{"compound": "PtIrSi", "space_group": "F-43m", "system": "(110)-oriented surface, t_film = 6.0 Å", "method": "r2SCAN+D3(BJ)-ATM", "remark": "doubtful: it includes the strain energy of another functional's geometry", "surface energy [J/m2]": 2.5}
{"compound": "ZnFeTi4", "space_group": "P4/mmm", "system": "(110)-oriented surface, t_film = 10.4 Å", "method": "SevenNet-l3i5 (machine-learned potential)", "surface energy [J/m2]": 1.4}
{"compound": "GdTe3", "space_group": "Cmcm", "system": "two-dimensional structure, 2L", "method": "rVV10+SOC", "total magnetic moment per atom [μB/atom]": 1.7}
{"compound": "Mo2S2SeTe", "space_group": "Pm", "system": "sheet, 1 layer", "method": "DFT (r2SCAN)", "remark": "doubtful", "hole effective mass (harmonic mean over directions) [m_e]": 0.649}
{"compound": "Mo2V3ZrN6", "space_group": "P3m1", "system": "neutral v_Zr center, 48-atom cell, μ_i = μ_i(pure element)", "method": "TM", "remark": "doubtful: it includes the strain energy of another functional's geometry", "E_form [eV]": 2.4}
{"compound": "HfNbCSn", "space_group": "P-3m1", "method": "hybrid DFT (HSE06)", "remark": "doubtful: it includes the strain energy of another functional's geometry", "formation energy [eV per atom]": -0.7}
{"compound": "NpSi", "space_group": "Cmcm", "system": "(001)-oriented surface, t_film = 10.2 Å", "method": "hybrid DFT (HSE06)", "remark": "doubtful: it includes the strain energy of another functional's geometry", "surface energy [J/m2]": 1.3}
{"compound": "Sc2Ir3Sn2", "space_group": "R3m", "method": "hybrid DFT (HSE06)", "mean density of states in a window of roughly ±0.4 eV centred on E_F [states/eV per atom]": 0.275}
{"compound": "TiMg2SiN4", "space_group": "Pmn2_1", "method": "PET-OMat-S+D3(BJ) (machine-learned potential)", "formation energy [eV per atom]": -1.3}
{"compound": "CuFe3Sc2", "space_group": "P6_3/mmc", "system": "(10-10)-oriented surface, t_film = 4.2 Å", "method": "r2SCAN+rVV10", "remark": "doubtful: it includes the strain energy of another functional's geometry", "surface energy [J/m2]": 2.0}
{"compound": "MnRuCoSn", "space_group": "F-43m", "system": "(110) surface, 6.4 Å film", "method": "DFT (PBEsol)", "total magnetic moment per atom [μB/atom]": 1.0}
{"compound": "RuLa2N3", "space_group": "Immm", "system": "S_N center (next to 2 Ru), sublattice concentration 1/15", "method": "hybrid DFT (HSE06)", "remark": "doubtful: the run may have ended in a false, metastable or unconverged electronic or spin state", "mean density of states in a window of roughly ±0.4 eV centred on E_F [states/eV per atom]": 0.250}
{"compound": "Sn3In5Pd6", "space_group": "Cm", "method": "DFT (PBEsol)", "formation energy [eV per atom]": -0.4}
{"compound": "Cu3Ge", "space_group": "I4/mmm", "system": "(100)-oriented surface, t_film = 14.7 Å", "method": "DFT (PBEsol)", "surface energy [J/m2]": 1.5}
{"compound": "Ag2LaO4", "space_group": "C2/c", "method": "DFT (PBEsol)", "unit-cell parameter a [Å]": 8.550, "b [Å]": 10.33, "lattice constant c [Å]": 6.046}
{"compound": "Sb4Se3Te3", "space_group": "Immm", "method": "DFT (r2SCAN)", "volume per atom [Å^3/atom]": 29}